Calculated properties

formula & space group & method & volume [Å³ per atom] \\
\hline
rhombohedral Sn3Ge3As8 & R3 & DFT (r2SCAN) & 25 \\